First-principles data

(101) surface of α-cristobalite SiO2 with 4.9 Q³ silanols/nm², band of the umbrella of CH3 bonded to N (6 modes per cell) at the reacting site after the step O-SiMe3* + Sn(NMe2)4 → O-Sn(NMe2)3* + SiMe3(NMe2) (earlier: SiMe3(NMe2) binds at O-H and loses NMe2 as HNMe2), cell covering 1.6 square nanometres by DFT-PBEsol (remark: not checked against measurements; the product may have lower forms; rough, from few k-points) -> infrared intensity (per cell, summed over both in-plane directions) 14 km/mol